Simulation summary

compound & space group & system & method & remark & elastic-constant Debye temperature T_D [K] \\
\hline
Rb2ScSbSe4 & P2/m & - & PBEsol & - & 241.5 \\
ZnPb2SnS4 & C2/m & - & r2SCAN & doubtful: it relaxed to a cell whose proportions differ from the given one's by over 8% & 201.5 \\
Ga₂Al₂NP₃ & Cm, no. 8 & - & GFN1-xTB (tight binding) & - & 428.0 \\
Tl2YBiS4 & P2/m & on the lattice of K2YBiS4 & PBEsol & - & 221.5 \\
SrCaIn₂Al₂Te₈ & P422, no. 89 & - & PBEsol & - & 178.8 \\
SiSn & P3m1, no. 156 & - & PBEsol & - & 318.9 \\
Mg₂PbH₆ & P3̄1m, no. 162 & - & PBEsol & - & 324.2 \\
NaBaAgHfS₄ & I4̄, no. 82 & - & PBEsol & - & 183.8 \\